crystal, space group, method, remark, result, lab value
ordered Hf0.5Zr0.5N, "P4/mmm, no. 123", PET-OMAD-S (machine-learned potential), -, elastic constant C44 106.2 GPa; Poisson's ratio (Hill average) 0.260; longitudinal speed of sound in a polycrystal 6.482 km/s; transverse speed of sound in a polycrystal 3.690 km/s; elastic Debye temperature 539.9 K, -
FeCo3Pd2, "P3m1, no. 156", EAM (force field), -, elastic constant C44 49.61 GPa; Poisson's ratio (Hill average) 0.356, -
ScAlO3, "R3c, no. 161", rigid-ion Morse (force field), -, elastic constant C44 95.64 GPa; Poisson's ratio (Hill average) 0.285; longitudinal speed of sound in a polycrystal 9.434 km/s; transverse speed of sound in a polycrystal 5.174 km/s; elastic Debye temperature 796.0 K, "ScAlO3 (perovskite, Pnma): longitudinal speed of sound 10.08 km/s (isotropic aggregate value), transverse speed of sound 5.72 km/s (isotropic aggregate)"
KNaGa2Te4, "I422, no. 97", PET-OMAD-S+D3(BJ) (machine-learned potential), -, elastic constant C44 20.72 GPa; highest zone-centre vibration of the computed cell 222.5 cm⁻¹; Poisson's ratio (Hill average) 0.204; longitudinal speed of sound in a polycrystal 3.149 km/s; transverse speed of sound in a polycrystal 1.920 km/s; elastic Debye temperature 210.9 K, -
Na3AsSe4, "P-42_1c, no. 114", PET-MAD-S 1.6+D3(BJ) (machine-learned potential), -, elastic constant C44 8.00 GPa; Poisson's ratio (Hill average) 0.306; longitudinal speed of sound in a polycrystal 2.985 km/s; transverse speed of sound in a polycrystal 1.578 km/s; elastic Debye temperature 182.2 K, -
Y4SbAsS3, "P-6m2, no. 187", r2SCAN, "doubtful: differences from other cells or methods may come from unequal k-meshes, smearings or other settings", elastic constant C44 35.34 GPa; Poisson's ratio (Hill average) 0.274; longitudinal speed of sound in a polycrystal 5.019 km/s; transverse speed of sound in a polycrystal 2.801 km/s; elastic Debye temperature 312.3 K, -
Ir3Co3Al2, "P-6m2, no. 187", MACE-MPA-0 (machine-learned potential), -, elastic constant C44 61.43 GPa, -
Co2Cu2Al, "I4/mmm, no. 139", EAM (force field), -, elastic constant C44 85.29 GPa; Poisson's ratio (Hill average) 0.356; longitudinal speed of sound in a polycrystal 4.300 km/s; transverse speed of sound in a polycrystal 2.035 km/s; elastic Debye temperature 294.4 K, -